BeCu₂SiTe₄ (I4̄), (100) face / r²SCAN / surface energy σ 0.64 J/m²
LaNb3O9 (C2/m), (31-1) surface / r2SCAN+rVV10 (remark: may be polar) / surface energy σ 1.30 J/m²
calcium-ferrite-type Ga₂CaO₄ (Pnma), (101) face / r2SCAN+rVV10 / surface energy σ 1.63 J/m²
Ni₄YGe₂ (Pnma), (201) face, no spin / r²SCAN / surface energy σ 1.40 J/m²